Calculated properties

According to HSE06 (partly with r²SCAN force constants) + T-matrix and Boltzmann transport, Bi$_{C}$ in cubic diamond (C) (charge 0, 1 unpaired e⁻, defect conc. 1E20/cm³) (remark: the same calculation in r2SCAN missed its lab check; leaves out scattering by the defect's spin or reorientation; from a small supercell, whose images affect the defect strongly) has a lattice thermal conductivity at 200 K of 389 W/(m K), a lattice thermal conductivity at 400 K of 397 W/(m K) and a lattice thermal conductivity at 600 K of 384 W/(m K).